| Crystal | Case | Functional | Remark | Result |
|---|---|---|---|---|
| gaseous WCl2⁻ | quartet, anion of: tungsten dichloride | ωB97X-D3(BJ) | a ground state's spin is unsure | zero point energy (ZPE) 0.049 eV |
| fluorinated monoclinic ZrO2(-111) surface at a F coverage of 18.0 nm⁻² | reaction ZrCl4* → Zr vacancy + ZrCl4(g) at a top Zr atom (originally bonded to already come out onto the surface, 6.4 Å from its site, and has 6 F), on a reconstructed surface, cell area 1.33 nm² | ωB97M-V//r2SCAN+rVV10 | not checked against measurements; a state may be metastable; the surface has many rebuilt forms, and lower ones may exist; the surface is metastable, as it has a lower form | energy to desorb the etch product 2.18 eV |
| gas-phase dissociative ionization e⁻ + ZrF2(NMe2)2 → ZrF2(NMe2)⁺ + NMe2 + 2 e⁻ | - | ωB97M-V//ωB97X-D3(BJ) | not checked against measurements | thermodynamic threshold (T = 0 K) 10.40 eV |
| HfO2 in the tetragonal P42/nmc phase with 3.12% yttrium and 3.12% niobium substitution on the cation sublattice | σ = 0, single SQS configuration, Hf30YNbO64 | HSE06 | not checked against measurements | pseudocubic short-axis length 5.064 angstrom; intermediate axis length of the pseudocubic unit cell 5.068 angstrom; largest pseudocubic lattice parameter 5.198 angstrom |